ωB97M-V//ωB97X-D3(BJ) gives dissociative electron attachment to gas-phase SbCl2(NCO) producing SbCl2⁻ and NCO (remark: not checked against measurements; a ground state's spin is unsure) a reaction threshold energy from thermochemistry at 0 K of 1.43 eV.
DD-RSH-CAM gives a phosphorus-for-oxygen substitution in cubic strontium titanium oxide [Pm-3m, #221] (remark: an unsure finite-size correction; this method missed its lab check) an E(5+/3+) - E_VBM of 3.21 eV and an E_CBM - E(5+/3+) of 1.06 eV.
RPBE//rev-vdW-DF2 predicts that the reaction 32 Mo(s) + Mo(acac)3(g) → 15 Mo2C(s) + 3 MoO2(s) + 21/2 H2(g) (acac: acetylacetonate) (remark: this method missed its lab check, putting depositions too far uphill) has a reaction energy (electronic) of -6.41 eV, a ΔG_rxn (200 °C, each gas at 1 bar) of -13.66 eV, a ΔG_rxn (300 °C, each gas at 1 bar) of -14.59 eV and a ΔG_rxn (400 °C, each gas at 1 bar) of -15.57 eV.
r2SCAN-D4//PBE0-D3(BJ) predicts that the gas-phase reaction MoCl4(PMe3)2 → MoCl3(PMe3)2 + Cl has a BDE at 298 K of 327.6 kJ/mol.
B2GP-PLYP-D3(BJ)//ωB97X-D3(BJ) predicts that the gas-phase dissociative electron attachment e⁻ + PCl2(OEt) → PCl2 + OEt⁻ (remark: not checked against measurements) has a reaction threshold energy from thermochemistry at 0 K of 2.13 eV.
DD-RSH-CAM predicts that an arsenic-for-nitrogen substitution in h-boron nitride [P6_3/mmc, #194] has a closest arsenic–boron distance, charge state +2 of 1.93 Å, a displacement of As from the lattice site in charge state +2 of 1.19 Å, a closest arsenic–boron distance, charge state +1 of 1.91 Å, a displacement of As from the lattice site in charge state +1 of 1.06 Å, a closest arsenic–boron distance, charge state 0 of 1.90 Å and a displacement of As from the lattice site in charge state 0 of 1.02 Å.
RPBE gives ruthenium monoaluminide [Pm-3m, #221] (in uniaxial strain normal to (100), lateral lattice held) (remark: the structure may change to another form before the highest stress; past the first instability in r2SCAN) a σ_true (tension, ε = 60%) of 34.3 GPa and a σ_true (tension, ε = 63%) of 33.7 GPa.
hybrid DFT (HSE06) predicts that an oxygen-for-nitrogen substitution complexed with a phosphorus-for-silicon substitution in beta-trisilicon tetranitride (charge -1, spin 1/2, on the N site with 3 Si at a mean 1.73 Å, about C1 symmetry, nucleus: N with 3 Si at 1.72 to 1.74 Å, 3.03 Å from the atom with the most spin) (remark: this charge is never the stable one) has a smallest-magnitude principal value of the ¹⁴N hyperfine tensor of 2.93 MHz, an intermediate-magnitude principal value of the ¹⁴N hyperfine tensor of 3.01 MHz, a largest-magnitude principal component of the nitrogen-14 hyperfine interaction of 8.29 MHz and a part of the ¹⁴N hyperfine constant a_iso due to core-electron spin polarization of -1.58 MHz.
DFT (r2SCAN) gives an interstitial carbon atom in hafnium monosilicide [Pnma, #62] a defect relaxation volume (192-site supercell) of 7.0 Å^3, a minimum interatomic distance between the defect atom and Hf of 2.10 Å and a net atomic charge of the C defect atom from Bader analysis of -2.15 e.
RPBE ΔSCF on r2SCAN+rVV10 geometries gives a Si atom (in C3H9Si; bonded to 3 C, and to Pt of the surface) of the adsorbed product of the step SiMe3(NMe2) → SiMe3* + NMe2* on clean Pt(111) surface (coverage 0.94 per nm²) (remark: not checked against measurements; the program warned about the relaxation's electronic state; the product may have lower forms) a core-level Si 2p3/2 binding-energy shift (relative to Si bonded to N and 3 C in gaseous SiMe3(NMe2), after adding the adsorbate-free surface's work function) of -1.02 eV.
PBE0-D3(BJ) gives the gas-phase reaction ZrF4(OMe2) → ZrF4 + Me2O a Zr-O bond distance to the departing ligand in the reactant complex of 2.370 Å, a total bond order to the leaving ligand (Wiberg-Mayer analysis) of 0.24, a relaxed force constant of the breaking bond of 72 N/m, a QTAIM charge of the leaving ligand in the reactant of 0.06 e and an unrelaxed electronic dissociation energy of 106 kJ/mol.
optB88-vdW//rev-vdW-DF2 predicts that SiF3I adsorbed on Si-terminated PtSi(011) (axes b < a < c) (remark: the same calculation in rev-vdW-DF2 missed its lab check) has an adsorption energy (negative values indicate binding) of -0.45 eV and a ΔEf [HF(g)/SiH4(g)/HI(g)/H2(g) reference] of -5.04 eV.
r2SCAN+rVV10 predicts that the reaction H* → H(g) (desorption of a radical) at a surface P atom on H:GaP(001)-2×2 (one H on each dimer, 1.18 nm² cell) has a length of the P-H bond before it breaks of 1.41 Å.
PBE0-D3(BJ)//ωB97X-D3(BJ) gives the gas-phase ion-pair formation e⁻ + C3F8 → C2F5⁻ + CF3⁺ + e⁻ (parent molecule: octafluoropropane) (remark: not checked against measurements) a reaction threshold energy from thermochemistry at 0 K of 11.14 eV.
HSE06 on r2SCAN geometries predicts that an In atom (bonded to 6 O; 3.75 Å from the defect) at an O vacancy holding one H (charge -1; as H on metal; the missing O was bonded to 2 In and 1 Zn; nearest metals Zn at 1.7 Å, In at 1.7 Å, In at 2.3 Å, Zn at 3.2 Å and In at 3.3 Å) in underdense amorphous InGaZnO4 of density 5.53 g/cm³ (remark: such values missed their lab check, which had only other elements; a learned potential made the glass; metals trap two of the electrons, and in HSE06 such forms are almost never as stable as charge +1) has a ¹¹⁵In NQCC (C_Q) of 238 MHz.
PBEsol ΔSCF on r2SCAN+rVV10 geometries gives a surface O atom (bonded to H and 2 Hf; 0.1 Å below the adsorbate-free surface's top heavy atom) beside reacted HF (split into F (on Hf) and H (on O)) on fluorinated monoclinic HfO2(001), with 7.6 bridging F per nm² (coverage 0.95 per nm²) (remark: its lab check passed, but had no case like this; one of several forms of this termination; the surface is metastable, as it has a lower form; other products may be lower) an O 1s core-level binding energy (CLBE, from the surface's pre-adsorption vacuum level, aligned to one measured peak) of 538.09 eV and a XPS chemical shift of O 1s from the substrate component of 1.57 eV.
PBE0-D3(BJ) predicts that the gas-phase reaction ScH3 + NH3 → ScH2(NH2) + H2 has a magnitude of the imaginary frequency at the transition state of 1122 cm⁻¹, an internuclear distance of the partially broken N-H bond in the activated complex of 1.375 Å, an internuclear distance of the partially broken Sc-H bond in the activated complex of 2.003 Å, an internuclear distance of the partially formed H-H bond in the activated complex of 1.020 Å and a length of the incipient Sc-N bond at the first-order saddle point of 2.078 Å.
HSE06+rVV10 on r2SCAN+rVV10 geometries predicts that one W atom on free-standing monolayer graphene with a single C vacancy at 6% biaxial stretching (remark: the same calculation in r2SCAN+rVV10 missed its lab check) has an E_bind at the most favourable binding site, free-atom reference, positive when bound of 9.90 eV, an ETS (through-sheet penetration, free atom = 0) of -8.46 eV, an energy of the most strongly bound site measured from the adatom state on the pristine sheet of -8.62 eV and a ΔETS for passing through the sheet (ref. adatom on pristine sheet) of -7.18 eV.
HSE06-D3//r2SCAN+rVV10 predicts that methanol adsorbed on clean InP(110) (coverage 0.68 per nm², intact) (remark: the same calculation in r2SCAN+rVV10 missed its lab check) has an E_ads (negative for stable adsorption) of -0.99 eV.
one-shot HSE06 on r2SCAN+rVV10 orbitals and geometries gives a free-standing (001) film of 10 cation layers cut from rutile (P42/mnm) TiO2 (2×2 cell, with 4 HCl taken up on each face per 84 Å² cell) (remark: not checked against measurements; these methods wrongly put other TiO2 phases below rutile) a formation energy from bulk rutile (P42/mnm) and free HCl molecules at 0 K of 37.9 meV per cation.
rev-vdW-DF2//r2SCAN+rVV10 predicts that the ligand transfer F* + Al(CH3)3 → CH3* + AlF(CH3)2, which hands CH3 to a top Sr atom (originally bonded to 7 F) on (111) SrF2 surface (1.29 nm² cell) (remark: r2SCAN+rVV10 missed its lab check on barriers; no saddle was found; the ligand ends on another atom) has an activation barrier relative to the adsorbed state of 2.52 eV.
r2SCAN+rVV10//rev-vdW-DF2 gives Rh–CH3C(O)CHC(CH2)O bond cleavage in adsorbed Rh(CH3C(O)CHC(CH2)O) on Rh(111), with both fragments staying adsorbed (remark: the same calculation in rev-vdW-DF2 missed its lab check; the slab's lower magnetic state isn't used) a forward barrier Ea,fwd, referenced to the adsorbed reactant of 0.68 eV.
harmonic transition-state theory on r2SCAN+rVV10//rev-vdW-DF2 predicts that the reaction CHNH* → CH* + NH* on Si-terminated NiSi2(111) (remark: the same calculation in rev-vdW-DF2 missed its lab check on barriers; the surface itself rearranges) has a 200 °C forward rate constant, log10(k/s⁻¹) of -8.2, a 300 °C forward rate constant, log10(k/s⁻¹) of -4.4, a 400 °C forward rate constant, log10(k/s⁻¹) of -1.8 and a log10 of the reverse rate constant in s⁻¹ at 300 °C, per site at unit coverages of 2.4.
r2SCAN+rVV10 predicts that HNMe2 adsorbed on bare In0.5Ga0.5As(110) (coverage 0.69 per nm², intact) (remark: the alloy is an ordered stand-in) has a net Bader charge of the adsorbate of 0.09 e and an adsorption-induced vacuum level shift of -0.62 eV.
PBEsol (partly with r2SCAN force constants) + T-matrix and Boltzmann transport predicts that As on O's site in wurtzite BeO [P63mc] (charge -1, no free-carrier scattering, 1e20 defects/cm³) (remark: the same calculation in r2SCAN missed its lab check on dopants that give free carriers; the defect's scattering is probably a little low; the change in the bonds probably reaches beyond the atoms calculated) has a lattice thermal conductivity perpendicular to the c axis at room temperature of 136 W m⁻¹ K⁻¹ and a phonon thermal conductivity parallel to the c-axis at room temperature of 149 W m⁻¹ K⁻¹.
B2GP-PLYP-D3(BJ)//ωB97X-D3(BJ) predicts that the reaction CF3CH2CH3(g) → CF3(g) + C2H5(g) (parent molecule: 1,1,1-trifluoropropane) (remark: not checked against measurements) has a bond dissociation energy at 0 K of 4.21 eV.
hybrid DFT (HSE06) predicts that LaAu [Cmcm, #63] (r2SCAN structure, axes a < c < b) has a vF (Fermi-surface average) of 6.42 ×10⁵ m/s.
PBEsol ΔSCF on r2SCAN+rVV10 geometries gives an Al atom (in C3H9AlNO; bonded to O and N, and to 2 O of the surface) of the adsorbed product of the step O-AlMe(OiPr)* + NH3 → O-Al(NH2)(OiPr)* + CH4 (earlier: AlMe2(OiPr) monomer binds at O-H and loses Me as CH4) on hydroxylated α-cristobalite SiO2(101) (single silanols, 4.9 OH/nm²) (coverage 0.61 per nm²) (remark: not checked against measurements; the product may have lower forms) a relative Al 2p3/2 binding energy (zero at Al bonded to O and 2 C in gas-phase Me2AlOiPr) of 0.41 eV.
r2SCAN+rVV10 gives a surface Al atom (bonded to F and 4 O, and to N of the adsorbate; 1.7 Å below the adsorbate-free surface's top heavy atom) beside intact adsorbed pyridine on am-Al2O3 with a surface F concentration of 7.2 at./nm² (coverage 0.90 per nm²) (remark: one small patch, and a learned potential made the glass; the surface is metastable, as it has a lower form) an Al–F bond length of 1.83 Å, a minimum Al–O bond length of 1.84 Å, a maximum Al–O bond length of 2.16 Å and an aluminum–nitrogen bond distance to the adsorbate of 1.99 Å.
r2SCAN+rVV10 gives a Si dangling bond back-bonded to three O atoms near the interface of SiO2 on Si0.75Ge0.25(001) strained to Si (3.6 Å into the amorphous SiO2 from interface 2, total charge 0, reaction: Si• + HCl → Si-Cl + H) (remark: one path at one site in one model; the released atom ends up bonded, not free; an end point may not be fully relaxed; the path dips below its start; not checked against measurements) a ΔE = E_final − E_initial of -1.37 eV.
PBEsol + dilute-defect thermodynamics predicts that interstitial Y in Al2Y [Fd-3m] (having pushed one Al off its site) (remark: not checked against measurements) has an effective E_f of the defect in stoichiometric material at low T of 4.83 eV.
one-shot HSE06 on r2SCAN+rVV10 orbitals and geometries gives a free-standing (100) film of 2 cation layers cut from rutile (P42/mnm) SnO2 (bare) (remark: not checked against measurements; the k-mesh can miss a band edge) a mean ionization potential (IP) of the top and bottom surfaces of 9.18 eV.